Calculations on Hf5Zr3N2 (Ibam) with r2SCAN meta-GGA yield a V/N of 18.6 Å³/atom.
Calculations on Ti6Sn2O (10-10) (P-3m1) with r2SCAN meta-GGA yield a workfunction of 4.17 eV.
With r2SCAN meta-GGA, we obtain for MoC (molybdenum monocarbide) (I41md) a mass density of 8.67 g cm⁻³, an E_hull (compound itself excluded from the hull) of 22 meV/atom, an E_coh per atom of 6.76 eV atom⁻¹ and a total density of states (TDOS) at E_F of 0.14 per eV per atom. Experiment gives MoC (phase not stated) a density of 9.15 g/cm³ (298 K).
Calculations on Cs3Ga13As10 (P42/mmc) with r2SCAN meta-GGA yield a ⟨γ⟩_Wulff of 0.52 J/m², a Wulff area fraction of the main facet family of 30 %, a flatness of the crystal's equilibrium form of 1, a crystal elongation from the Wulff construction of 1.01, a Wulff shape sphericity Ψ of 0.95 and an E_f of a 5 nm nanoparticle of -0.311 eV atom⁻¹.
Calculations on Y2OsIr3 (20-25) (R-3m) with r2SCAN meta-GGA yield a specific surface energy of 2.16 J/m².
Calculations on Ga5Al3F22 (P1) with G₀W₀@r²SCAN yield a theoretical G0W0 band gap of 8.25 eV.
With r2SCAN meta-GGA, we obtain for Ho5Zr3Ir2Al2 (F-43m) (remark: 4f moments left out) a magnetic moment of 0.24 Bohr magnetons per atom.
With HSE06 hybrid DFT, we obtain for KInGe4Se6S4 (I-4) a theoretical bandgap energy of 2.80 eV.
With r2SCAN meta-GGA, we obtain for TiTaPd6 (P63/mmc) a ΔH_f of -0.53 eV atom⁻¹.
Calculations on ScInS2 (R-3m) with HSE06 hybrid DFT yield a theoretical minimum vertical gap between the valence and conduction bands of 2.18 eV and a theoretical band gap in the presence of spin-orbit coupling of 0.82 eV.
With DFT (PBEsol), we obtain for KSc3Zr2Os2Ir2Au2 (P4/mmm) a magnetic moment of 0.00 Bohr magnetons per atom.
With DFT-LDA, we obtain for TiGaAlGe (P4/nmm) a V/N of 14.9 Å³/atom.
Calculations on Ta4Pt2C3 (P-3m1) (ISPIN = 1) with r2SCAN meta-GGA yield a theoretical bandgap energy of 0.00 eV.
With HSE06 hybrid DFT, we obtain for NaLi2Sr8Cu2Si4I2Cl3 (R-3m) a theoretical minimum vertical gap between the valence and conduction bands of 0.59 eV.
With HSE06 hybrid DFT, we obtain for Cu2CdTiO4 (P2/c) a ΔH_f of -1.64 eV atom⁻¹.
With r2SCAN meta-GGA, we obtain for Ag4Bi2O5 (Pnna) a crystal elongation from the Wulff construction of 1.61, a flatness of the crystal's equilibrium form of 1.26, a Wulff area fraction of the main facet family of 64 %, a ⟨γ⟩_Wulff of 0.41 J/m², an E_f of a 5 nm nanoparticle of -0.610 eV atom⁻¹ and a Wulff shape sphericity Ψ of 0.84.